Calculated properties

Si(100)-(2×1) with one F on each dimer atom and adsorbed SiCl4, undissociated, 0.85 molecules/nm²; r2SCAN+rVV10; energy cost of deforming the surface to its adsorbed geometry 0.08 eV; molecular deformation energy on adsorption 0.01 eV; E_int between the deformed adsorbate and surface -0.42 eV; change in nonlocal dispersion energy on adsorption -0.32 eV; change in zero-point vibrational energy on adsorption 0.02 eV; ω_max of the adsorbate (harmonic) 614 cm-1
Hf(OMe)4 adsorbed on α-cristobalite SiO2(101) with 2.4 OSiMe3 and 2.4 OH per nm², undissociated, 0.61 molecules/nm²; r2SCAN+rVV10 (remark: one of several forms of this termination); energy cost of deforming the surface to its adsorbed geometry 0.22 eV; molecular deformation energy on adsorption 0.12 eV; E_int between the deformed adsorbate and surface -1.29 eV; change in nonlocal dispersion energy on adsorption -0.62 eV
HfCl4 on F-passivated α-Al2O3(0001) with 5.1 terminal and 5.1 bridging F per nm², undissociated, 0.73 molecules/nm²; r2SCAN+rVV10; energy cost of deforming the surface to its adsorbed geometry 1.56 eV; molecular deformation energy on adsorption 1.08 eV; E_int between the deformed adsorbate and surface -3.75 eV; change in nonlocal dispersion energy on adsorption -0.38 eV; change in zero-point vibrational energy on adsorption 0.03 eV; ω_max of the adsorbate (harmonic) 431 cm-1
SiCl4 adsorbed at aminated monoclinic HfO2(001) (bridging NH2: 3.8 nm⁻², bridging OH: 3.8 nm⁻²), undissociated, 0.95 molecules/nm²; r2SCAN+rVV10 (remark: the surface is metastable, as it has a lower form); energy cost of deforming the surface to its adsorbed geometry 1.31 eV; molecular deformation energy on adsorption 3.03 eV; E_int between the deformed adsorbate and surface -5.71 eV; change in nonlocal dispersion energy on adsorption -0.59 eV; change in zero-point vibrational energy on adsorption 0.03 eV; ω_max of the adsorbate (harmonic) 830 cm-1